Simulation summary

HSE predicts that LiBaN (P4_2/mmc) has a calculated least direct gap of 0.52 eV and a calculated band gap with spin-orbit coupling of 0.30 eV.

r2SCAN+U predicts that Ba4Ti6Si4O25 (C2/m) has a formation energy of -3.19 eV per atom.

HSE predicts that CuMg2AlTe4 (Pmn2_1) has a calculated band gap of 2.56 eV.

r²SCAN predicts that MgMoN2 (P63/mmc) has an electronic permittivity by r2SCAN of 11.17.